1. Al5N3P2 in I4/mmm: SOGGA volume per atom 11.7 Å3/atom
2. LaTeSe₂O in P4/nmm, #129, (001)-plane biaxial strain: +2.25%: MACE-MPA-0 (machine-learned potential) volume per atom 24.7 Å3/atom
3. Sr3NiN2O in P4/mmm, +0.75% biaxial strain in the (001) plane: DFT-PBEsol magnetic moment per atom 0.00 Bohr magnetons per atom
4. PdNiCuSn in #47, [001], [010] shear strain component = +1.2%: hybrid DFT (HSE06) (remark: without LO-TO splitting) highest optical phonon frequency at Γ 224 1/cm